## MnB₂S₄O₁₆ [P2₁/c]
r²SCAN+U results
density of states effective mass for electrons: 28 m₀
effective density of states for electrons at T = 300 K: 3.7e+21 per cm³
energy separation to the next conduction band of the same spin: 0.01 eV
mh* (DOS): 16 m₀
effective valence band density of states (300 K): 1.6e+21 per cm³
splitting between the top valence band and the next same-spin band: 0.58 eV

## BaPuCl₆ [R3̄]
r²SCAN+rVV10 results
density of states effective mass for electrons: 9.5 m₀
effective density of states for electrons at T = 300 K: 7.4e+20 per cm³
energy separation to the next conduction band of the same spin: 0.32 eV
energy offset to the CBM of the other spin channel: 1.04 eV
hole effective mass: 10 m₀
mh* (DOS): 6.4 m₀

## KCa2ReN4 [Pmn21]
r²SCAN results
density of states effective mass for electrons: 4.9 m₀
effective density of states for electrons at T = 300 K: 2.7e+20 per cm³
energy separation to the next conduction band: 0.00 eV
hole effective mass: 9.2 m₀
mh* (DOS): 10 m₀
effective valence band density of states (300 K): 8e+20 per cm³

## V3S5 [P1]
r²SCAN results
density of states effective mass for electrons: 4.9 m₀
effective density of states for electrons at T = 300 K: 2.7e+20 per cm³
energy separation to the next conduction band of the same spin: 0.07 eV
hole effective mass: 3.2 m₀
mh* (DOS): 3.2 m₀
effective valence band density of states (300 K): 1.5e+20 per cm³

## Sr₂Ca₂Sb₂S [I4/mmm]
r²SCAN+rVV10 results
density of states effective mass for electrons: 0.36 m₀
effective density of states for electrons at T = 300 K: 5.4e+18 per cm³
energy separation to the next conduction band: 0.27 eV
hole effective mass: 0.51 m₀
mh* (DOS): 0.86 m₀
effective valence band density of states (300 K): 2e+19 per cm³

## Rb₄Pm₃HoS₈ [R3̄m]
r²SCAN+rVV10 results
density of states effective mass for electrons: 0.88 m₀
effective density of states for electrons at T = 300 K: 2.1e+19 per cm³
energy separation to the next conduction band: 0.02 eV
hole effective mass: 0.90 m₀
mh* (DOS): 1.8 m₀
effective valence band density of states (300 K): 6e+19 per cm³

## C₇H₁₆N₂O [P2₁2₁2]
r²SCAN+rVV10 results
density of states effective mass for electrons: 1.5 m₀
effective density of states for electrons at T = 300 K: 4.8e+19 per cm³
energy separation to the next conduction band: 0.19 eV
hole effective mass: 18 m₀
mh* (DOS): 18 m₀
effective valence band density of states (300 K): 2e+21 per cm³

## NaMgAsO4 [I-4]
r²SCAN results
density of states effective mass for electrons: 0.49 m₀
effective density of states for electrons at T = 300 K: 8.5e+18 per cm³
energy separation to the next conduction band: 4.23 eV
hole effective mass: 13 m₀
mh* (DOS): 31 m₀
effective valence band density of states (300 K): 4.3e+21 per cm³